First-principles data

a (11-23)-oriented hexagonal ZrTiVMn3 surface (P6_3mc) (spin-paired calculation) was studied in GGA-PBEsol, where its surface energy σ equals 2.99 J/m^2.